{"formula": "amorphous phase of Zn2SiO4", "case": "reaction Si-O + H2 → Si-H + H-O of one molecule with one Si-O bond, at one 1.65 Å bond picked for a low product, with the attacked Si bonded to 4 O, and the leaving O to 1 Si and 2 Zn at angles of 91° and 111° to the bond, at the transition state", "xc": "r2SCAN+rVV10", "remark": "a learned potential made the glass; other bonds change too; reducing the cations instead may be far more favourable", "Bader charge on Si at the site of attack [e]": 3.19, "net Bader charge on the departing O [e]": -1.40, "net Bader charge on the reacting molecule's attacking H [e]": -0.43, "net Bader charge on the transferring H [e]": 0.53}
{"formula": "amorphous SiC:H dielectric whose H atomic fraction is 42% (represented by Si40C44H60)", "case": "reaction Si-C + HCl → Si-Cl + H-C of one molecule with one Si-C bond, at one 1.95 Å bond picked as typical, with the attacked Si bonded to 1 H and 3 C, and the leaving C to 4 Si at angles of 108°, 109° and 110° to the bond, at the transition state", "xc": "r2SCAN+rVV10", "remark": "the glass is a bond-switching model; the highest of 2 saddles; a higher saddle may lie on the way", "Bader charge on Si at the site of attack [e]": 2.71, "net Bader charge on the departing C [e]": -2.34, "q_Bader(Cl of the molecule) [e]": -0.57, "net Bader charge on the transferring H [e]": 0.30}
{"formula": "BSG (Si30B8O72, B:Si = 4:15)", "case": "reaction Si-O + NH3 → Si-NH2 + H-O of one molecule with one Si-O bond, reacted configuration for one typical 1.61 Å bond, starting first shell of attacked Si: 4 O, of departing O: 2 Si, starting angle at O 144°", "xc": "r2SCAN+rVV10", "remark": "the glass is a bond-switching model", "Bader charge on Si at the site of attack [e]": 3.24, "net Bader charge on the departing O [e]": -1.45, "q_Bader(N of the molecule) [e]": -1.67, "net Bader charge on the transferring H [e]": 0.66}
{"formula": "methyl-terminated OSG (SiCOH) with Me/Si = 1.0 (Si22C22O33H66 cell)", "case": "reaction Si-CH3 + CH3OH → Si-OCH3 + CH4 of one molecule with one Si-CH3 bond, at one 1.85 Å bond picked for a low product, with the attacked Si bonded to 3 O and 1 C, and the leaving C to 3 H and 1 Si at angles of 111°, 111° and 112° to the bond, in the product", "xc": "r2SCAN+rVV10", "remark": "the glass is a bond-switching model", "Bader charge on Si at the site of attack [e]": 3.26, "q_Bader(O of the molecule) [e]": -1.40}